Task: estimate the r2SCAN on HSE06 geometries result for C on O's site next to Sn on Si's site in α-quartz SiO2 (P3221) (charge -1, spin 1/2, about C1 symmetry, nucleus: O with 2 Si at 1.60 to 1.61 Å, 3.22 Å from the atom with the most spin) (remark: in a test radical the isotropic part was over 25% off the all-electron value).
Answer: a_iso(¹⁷O) -5.28 MHz and ¹⁷O anisotropic hfi parameter (A∥ − a)/2 -1.12 MHz